First-principles data

| Formula | System | Functional | Remark | Core-level W 4f7/2 binding energy (from the Fermi level, calibrated to one measured line) [eV] | Core-level W 4f7/2 binding-energy shift (relative to the substrate's own line) [eV] |
|---|---|---|---|---|---|
| bare W(110) | surface W atom (bonded to 10 W, and to O and C of the adsorbate; 0.1 Å above the adsorbate-free surface's top heavy atom; one of 3 alike) beside intact adsorbed W(CO)6, coverage 0.88 per nm² | PBEsol ΔSCF on r2SCAN+rVV10 geometries | its lab check passed, but had no case like this; partly dissociated, with a bond stretched by over 18%; at best metastable, as a reacted form is lower | 31.49 | 0.10 |